r2SCAN on HSE06 geometries gives an Ir_Zr center in monoclinic ZrO2 [No. 14] (charge +1, spin 1, about C1 symmetry, nucleus: O with 1 Ir at 1.85 Å and 2 Zr at 2.18 to 2.27 Å, 1.85 Å from the atom with the most spin) (remark: the ground state is unsure) a quadrupolar coupling constant χ of oxygen-17 of -4.16 MHz and an atomic spin population (Voronoi partitioning) of 0.306 electrons. r2SCAN on HSE06 geometries gives an Ir_i center in monoclinic HfO2 [No. 14] (charge 0, spin 1/2, about C1 symmetry, nucleus: O with 1 Ir at 2.08 Å and 3 Hf at 2.14 to 2.16 Å, 2.08 Å from the atom with the most spin) (remark: this charge is never the stable one) a quadrupolar coupling constant χ of oxygen-17 of -4.13 MHz and an atomic spin population (Voronoi partitioning) of 0.016 electrons. HSE06 gives an Ag_i center in alpha-Al2O3 [No. 167] (charge +2, spin 1/2, about Ci symmetry, nucleus: O with 4 Al at 1.92 to 2.10 Å and 1 Ag at 2.07 Å, 2.07 Å from the atom with the most spin, mean of 4 alike) (remark: the sign means little, as η is near 1) a quadrupolar coupling constant χ of oxygen-17 of 2.78 MHz and a ηQ of 0.94. DD-PBE0 on HSE06 geometries gives a N_O-P_Si pair in hafnon (HfSiO4) (charge -1, spin 1/2, about C1 symmetry, nucleus: O with 1 Si at 1.61 Å and 2 Hf at 2.18 to 2.19 Å, 2.19 Å from the atom with the most spin, the lower in isotropic coupling's size of 2 such) (remark: this charge is never the stable one; the sign means little, as η is near 1) a quadrupolar coupling constant χ of oxygen-17 of -2.78 MHz. r2SCAN on HSE06 geometries gives a Mn_Mg center in MgO (charge +1, spin 2, about D4h symmetry, nucleus: O with 1 Mn at 1.98 Å and 5 Mg at 2.12 to 2.26 Å, 1.98 Å from the atom with the most spin, mean of 4 alike) a quadrupolar coupling constant χ of oxygen-17 of -2.99 MHz and an atomic spin population (Voronoi partitioning) of 0.020 electrons.